Simulation summary

formula  symmetry  system  method  result
PtInPb  No. 74  on the lattice of PtCdPb  DFT-PBE  DOS within ~0.2 eV of EF 0.277 states/eV per atom
Z phase (NbCrN)  -  -1.5% biaxial strain in the (001) plane  DFT (r2SCAN)  DOS within ~0.2 eV of EF 0.334 states/eV per atom; E(ε) − E(0) 12.13 meV/atom; mean in-plane normal stress in the tension-positive convention -11.98 GPa